Simulation summary

Sn4AtI7 (Cm) by DFT (r2SCAN) => theoretical smallest valence-to-conduction band gap at the same k-point 1.916 eV
Kr (Im-3m) by HSE06+D3 => theoretical smallest valence-to-conduction band gap at the same k-point 8.642 eV, E − E_fcc 3.76 meV per atom; vs experiment: Kr (solid, Fm-3m): band gap 11.6 eV (single crystal)